Computed values

MoTbB4 (No. 55)
functional: r2SCAN meta-GGA
E(VB) − E(VB−1): 0.00 eV

CoSb2-type iridium pernitride
functional: r²SCAN shifted to the HSE06 gap
n_∞: 3.80
high-frequency relative permittivity: 14.4
refractive index at 589 nm: 4.92
static electronic birefringence: 0.477
birefringence Δn at 589 nm: 1.710
direct-transition absorption onset at α = 1 × 10⁴ cm⁻¹: 1.83 eV

Fe2YBaO5 (No. 123)
functional: r²SCAN+U
single-crystal elastic constant C11: 287 GPa
single-crystal elastic constant C12: 166 GPa
single-crystal elastic constant C13: 70.7 GPa
single-crystal elastic constant C33: 201 GPa
single-crystal elastic constant C44: 65.2 GPa
single-crystal elastic constant C66: 134 GPa

GaIn4Ag2 (No. 12)
functional: r2SCAN meta-GGA
shear modulus: 14.4 GPa
Young modulus: 39.7 GPa
lateral contraction ratio ν: 0.38
density ρ: 7.79 g/cc
inverse volume compressibility: 53.9 GPa
universal anisotropy index A^U: 0.88

Sc2ZnAl5 (Pbam)
functional: r2SCAN meta-GGA
Sc 3d PDOS per atom integrated over occupied states: 2.3
DOS-weighted average of E − E_F over occupied Sc 3d states: -1.97 eV
Zn 3d PDOS per atom integrated over occupied states: 9.9
DOS-weighted average of E − E_F over occupied Zn 3d states: -7.58 eV
Al 3p PDOS per atom integrated over occupied states: 2.3
DOS-weighted average of E − E_F over occupied Al 3p states: -3.47 eV

ScDy2Cs3Te6 (No. 12)
functional: r²SCAN+rVV10
E(VB) − E(VB−1): 0.00 eV

TaRuRhPt (Pmmm)
functional: r2SCAN meta-GGA
spectral reflectance R(λ) at 450 nm: 62 %
spectral reflectance R(λ) at 550 nm: 63 %
spectral reflectance R(λ) at 633 nm: 61 %
spectral reflectance R(λ) at 650 nm: 60 %

V3UO10 (No. 2)
functional: r²SCAN+U shifted to the HSE06 gap
n_∞: 2.40
high-frequency relative permittivity: 5.74
refractive index at 589 nm: 2.59
static electronic birefringence: 0.080
birefringence Δn at 589 nm: 0.109
direct-transition absorption onset at α = 1 × 10⁴ cm⁻¹: 2.31 eV

Ga2Zn2Au3 (No. 12)
functional: r2SCAN meta-GGA
V_zz at the Zn nucleus: 3.79 ×10²¹ V/m²
η of the EFG at Zn: 0.89
unsigned quadrupole coupling constant (QCC) of Zn: 11.2 MHz
highest Zn NQR frequency: 3.01 MHz
V_zz at the Ga nucleus: -3.14 ×10²¹ V/m²
η of the EFG at Ga: 0.59

PdNi2Y6 (No. 71)
functional: r2SCAN meta-GGA
ε_2^inter(3 eV): 10
ε_2^inter(5 eV): 5.6

NaPdS2O8 (No. 12)
functional: r2SCAN meta-GGA
theoretical smallest direct gap: 0.75 eV

Li6CoOF6 (C2/m)
functional: HSE06 hybrid DFT
theoretical smallest direct gap: 4.15 eV

Cu4Hf3Si4 (No. 71)
functional: r2SCAN meta-GGA
spectral reflectance R(λ) at 450 nm: 45 %
spectral reflectance R(λ) at 550 nm: 49 %
spectral reflectance R(λ) at 633 nm: 50 %
spectral reflectance R(λ) at 650 nm: 50 %

VNbEuSrO6 (No. 1)
functional: HSE06 hybrid DFT
theoretical smallest direct gap: 0.64 eV

Co4Cu3LaO12 (No. 204)
functional: r²SCAN+U
V_zz at the O nucleus: -13.9 ×10²¹ V/m²
η of the EFG at O: 0.09
unsigned quadrupole coupling constant (QCC) of O: 8.63 MHz
highest O NQR frequency: 2.59 MHz

half-Heusler CuMgSb
functional: r2SCAN meta-GGA
ε_2^inter(0.5 eV): 3.7
ε_2^inter(0.75 eV): 0.84
ε_2^inter(1 eV): 0.40
ε_2^inter(1.25 eV): 1.7
ε_2^inter(1.5 eV): 2.9
ε_2^inter(2 eV): 8.9